Simulation summary

Crystal  Symmetry  Method  Remark  top zone-centre optical mode [cm⁻¹]
TiMnCoSn  F-43m  PET-OMat-S (machine-learned potential)  without LO-TO splitting  253